Calculated properties

We ran r2SCAN with independent particles and HSE06's gap, where absorption reaches 1 per μm on Mg3TeO6 (space group R-3) (gap: HSE06, wavelength: 193, thickness: 500) (remark: by direct transitions alone, 0.44 eV above the indirect gap) and found that its photon energy at which absorption reaches 1 per μm is 5.55 eV.

When Cu3TaTeS3 (space group R3m) is calculated with r2SCAN+rVV10 with independent particles and HSE06's gap, where absorption reaches 1 per μm (remark: by direct transitions alone, 0.62 eV above the indirect gap), the photon energy at which absorption reaches 1 per μm is 3.01 eV.

When rutile SnO2 (space group No. 136) (gap: G0W0, wavelength: 589, thickness: 500) is calculated with r2SCAN with independent particles and G0W0's gap, where absorption reaches 1 per μm (remark: 0.78 eV above the gap), the photon energy at which absorption reaches 1 per μm is 4.09 eV.

We ran r2SCAN with independent particles and HSE06's gap, where absorption reaches 1 per μm on orthorhombic GaZn2O2N (space group No. 36) and found that its photon energy at which absorption reaches 1 per μm is 2.72 eV.

When orthorhombic CdP2 is calculated with r2SCAN with independent particles and HSE06's gap, where absorption reaches 1 per μm (remark: by direct transitions alone, 0.36 eV above the indirect gap), the photon energy at which absorption reaches 1 per μm is 2.48 eV.

When monoclinic CsO3 (space group No. 14) is calculated with r2SCAN+U with independent particles and r2SCAN+U's gap, where absorption reaches 1 per μm (remark: by direct transitions alone, 0.11 eV above the indirect gap), the photon energy at which absorption reaches 1 per μm is 1.76 eV.

We ran r2SCAN with independent particles and HSE06's gap, where absorption reaches 1 per μm on trigonal AlSiTe3 (space group No. 162) (remark: by direct transitions alone, 0.47 eV above the indirect gap) and found that its photon energy at which absorption reaches 1 per μm is 1.97 eV.

When normal spinel Al2MgO4 (gap: HSE06, wavelength: 589, thickness: 500) is calculated with r2SCAN with independent particles and HSE06's gap, where absorption reaches 1 per μm, the photon energy at which absorption reaches 1 per μm is 7.39 eV.

We ran r2SCAN with independent particles and HSE06's gap, where absorption reaches 1 per μm on rhodochrosite (MnCO3) (space group No. 167) (remark: by direct transitions alone, 0.17 eV above the indirect gap) and found that its photon energy at which absorption reaches 1 per μm is 5.54 eV.

When MoTe2 (space group P63/mmc) is calculated with r2SCAN with independent particles and HSE06's gap, where absorption reaches 1 per μm (remark: by direct transitions alone, 0.59 eV above the indirect gap), the photon energy at which absorption reaches 1 per μm is 1.48 eV.

We ran r2SCAN with independent particles and HSE06's gap, where absorption reaches 1 per μm on ZnSr2Ge2O7 melilite (remark: by direct transitions alone, 0.05 eV above the indirect gap) and found that its photon energy at which absorption reaches 1 per μm is 5.09 eV.

When triclinic Bi2La2Ca3SrO12 (space group No. 1) (gap: own, wavelength: 589, thickness: 500) is calculated with r2SCAN with independent particles and r2SCANh's gap, where absorption reaches 1 per μm (remark: by direct transitions alone, 0.25 eV above the indirect gap), the photon energy at which absorption reaches 1 per μm is 4.15 eV.

We ran an independent-particle absorption spectrum (r2SCAN, shifted to HSE06's gap) on YSc3O6 (space group Ia-3) (remark: by direct transitions alone, 0.69 eV above the indirect gap) and found that its photon energy at which absorption reaches 1 per μm is 6.10 eV.

We ran r2SCAN+rVV10 with independent particles and HSE06's gap, where absorption reaches 1 per μm on monoclinic NaSbS2 (space group No. 15) (gap: HSE06, wavelength: 589, thickness: 500) (remark: 0.32 eV above the gap) and found that its photon energy at which absorption reaches 1 per μm is 1.72 eV.

We ran r2SCAN+rVV10 with independent particles and HSE06's gap, where absorption reaches 1 per μm on monoclinic BeLi2SiS4 (space group No. 7) (remark: by direct transitions alone, 0.39 eV above the indirect gap) and found that its photon energy at which absorption reaches 1 per μm is 5.10 eV.

When olivine-type YNaGeO4 is calculated with r2SCAN with independent particles and HSE06's gap, where absorption reaches 1 per μm (remark: by direct transitions alone, 0.25 eV above the indirect gap), the photon energy at which absorption reaches 1 per μm is 5.79 eV.

When monoclinic NiTeO4 (space group No. 14) is calculated with r2SCAN+U with independent particles and r2SCAN+U's gap, where absorption reaches 1 per μm (remark: 0.63 eV above the gap), the photon energy at which absorption reaches 1 per μm is 2.40 eV.

When cubic Zn3MgS4 (space group No. 215) is calculated with r2SCAN with independent particles and HSE06's gap, where absorption reaches 1 per μm, the photon energy at which absorption reaches 1 per μm is 3.59 eV.

When cubic V2ZrO7 (space group No. 205) (gap: HSE06, wavelength: 248, thickness: 500) is calculated with r2SCAN+U with independent particles and HSE06's gap, where absorption reaches 1 per μm (remark: by direct transitions alone, 0.11 eV above the indirect gap), the photon energy at which absorption reaches 1 per μm is 4.16 eV.

When spinel In2ZnO4 (space group No. 227) (gap: HSE06, wavelength: 532, thickness: 500) is calculated with r2SCAN with independent particles and HSE06's gap, where absorption reaches 1 per μm (remark: 0.47 eV above the gap), the photon energy at which absorption reaches 1 per μm is 3.42 eV.

We ran r2SCAN with independent particles and HSE06's gap, where absorption reaches 1 per μm on P2O5 (space group Fdd2) (remark: 0.38 eV above the gap) and found that its photon energy at which absorption reaches 1 per μm is 8.00 eV.

When cubic Ga4Cu3NdO12 (space group No. 204) is calculated with r2SCAN+U with independent particles and r2SCAN+U's gap, where absorption reaches 1 per μm (remark: by direct transitions alone, 0.04 eV above the indirect gap), the photon energy at which absorption reaches 1 per μm is 1.74 eV.

We ran r2SCAN with independent particles and HSE06's gap, where absorption reaches 1 per μm on monoclinic MgCaB2O5 (space group No. 14) (gap: HSE06, wavelength: 589, thickness: 500) (remark: 0.53 eV above the gap) and found that its photon energy at which absorption reaches 1 per μm is 7.82 eV.

When rhombohedral UCaO4 is calculated with r2SCAN with independent particles and HSE06's gap, where absorption reaches 1 per μm (remark: by direct transitions alone, 0.33 eV above the indirect gap), the photon energy at which absorption reaches 1 per μm is 4.23 eV.